First-principles data

amorphous Ga-Zn oxide (Ga:Zn = 1:1), O atom (bonded to 2 Ga and 1 Zn; 3.67 Å from the defect) at interstitial H (charge -1; as a hydroxyl; nearest metals Zn at 2.3 Å, Zn at 2.5 Å, Zn at 2.6 Å, Zn at 2.6 Å and Ga at 2.8 Å) / LAK on r2SCAN geometries (remark: such values missed their lab check; a learned potential made the glass; metals trap two of the electrons) / ¹⁷O QCC (C_Q): 5.09 MHz
In-Ga-O in the amorphous phase (In:Ga at. ratio 2:1), O atom (bonded to 2 In and 1 Ga at 1.84 to 2.14 Å), defect-free quenched configuration #7 / r2SCAN with semicore states (remark: such values missed their lab check; a learned potential made the glass) / ¹⁷O QCC (C_Q): 5.59 MHz
In-Zn-O in the amorphous phase (In:Zn at. ratio 1:2), O atom (neighbours Zn at 1.97 Å (which has 4 O), Zn at 2.01 Å (4 O), In at 2.09 Å (5 O), In at 2.24 Å (5 O); 2.53 Å from the defect) at an O vacancy with one H 2.4 Å away (charge -1; as H on metal; the missing O was bonded to 2 In and 2 Zn; the metals nearest to the vacant site are In at 1.8 Å, Zn at 2.2 Å, In at 2.4 Å, Zn at 2.4 Å and Zn at 3.5 Å) / r²SCAN (remark: such values missed their lab check; a learned potential made the glass; it may ionize in a larger cell; metals trap two of the electrons, and in HSE06 such forms are almost never as stable as charge +1) / ¹⁷O QCC (C_Q): 1.39 MHz / electric field gradient asymmetry parameter: 0.12
In-Zn-O in the amorphous phase (In:Zn at. ratio 2:1), O atom (bonded to 2 In and 2 Zn; 3.18 Å from the defect) at an O vacancy holding two H (charge +2; as one H on metal and a hydroxyl; the missing O was bonded to 2 In and 2 Zn; nearest metals Zn at 2.2 Å, In at 2.2 Å, Zn at 2.3 Å, In at 2.6 Å and In at 2.9 Å) / r²SCAN (remark: such values missed their lab check; a learned potential made the glass; includes a lasting rearrangement of the glass) / ¹⁷O QCC (C_Q): 1.44 MHz / electric field gradient asymmetry parameter: 0.66